Simulation summary

tetragonal CdSrRb$_{2}$As$_{2}$ (P$\bar{4}$m2, tetragonal)
functional: PBEsol
Debye temperature from elastic constants: 176.8 K

trigonal MoReS$_{3}$Te (P3m1, trigonal)
functional: optB88-vdW
remark: without LO-TO splitting
highest-frequency Γ mode without LO–TO splitting: 435 1/cm

orthorhombic AlTi$_{5}$ (Cmmm, orthorhombic)
functional: r2SCAN+D3(BJ)-ATM
electronic density of states near the Fermi level (within about 0.2 eV): 1.168 states/eV per atom

tetragonal SnAu$_{2}$MgCa (I$\bar{4}$m2, tetragonal), at the lattice parameters of SrMgAu$_{2}$Sn
functional: HSE06
remark: without LO-TO splitting
highest-frequency Γ mode without LO–TO splitting: 214 1/cm

rhombohedral ErCsTe$_{2}$ (R$\bar{3}$m, rhombohedral)
functional: PBEsol
remark: not the ground state; doubtful
electronic density of states near the Fermi level (within about 0.2 eV): 1.683 states/eV per atom

trigonal InZnTlCl$_{6}$ (P312, trigonal)
functional: PBEsol
Debye temperature from elastic constants: 160.9 K

monoclinic Al$_{5}$N$_{3}$As$_{2}$ (Cm, monoclinic)
functional: MACE-MPA-0 (machine-learned potential)
remark: doubtful: it relaxed to a cell whose proportions differ from the given one's by over 8%
volume: 15 Å3/atom

L12 Pd$_{3}$Pt (Pm$\bar{3}$m, cubic), biaxially strained by -1% in the (001) plane
functional: EAM (force field)
energy difference ΔE with respect to the unstrained lattice: 1.826 meV per atom
avg. in-plane stress (+ = tension): -2.030 GPa

trigonal CuNiRh (P3m1, trigonal)
functional: PBEsol
elastic stiffness c12: 151.3 GPa
elastic stiffness c13: 129.4 GPa
elastic stiffness c33: 377.3 GPa
elastic stiffness c44: 83.51 GPa
largest single-site spin moment (m$_{max}$): 0.674 μB
Poisson's ratio (Hill): 0.302

monoclinic SnAl$_{2}$Ag$_{3}$Sr$_{6}$ (C2, monoclinic)
functional: HSE06
remark: doubtful: it relaxed to a cell whose proportions differ from the given one's by over 8%
volume: 34 Å3/atom

tetragonal SnSi$_{6}$C (P$\bar{4}$2m, tetragonal), biaxially strained by +2.4% in the (001) plane
functional: MACE-MPA-0 (machine-learned potential)
volume: 19 Å3/atom

rhombohedral Pt$_{3}$S$_{8}$ (R$\bar{3}$, rhombohedral)
functional: r2SCAN+D3(BJ)-ATM
volume: 18 Å3/atom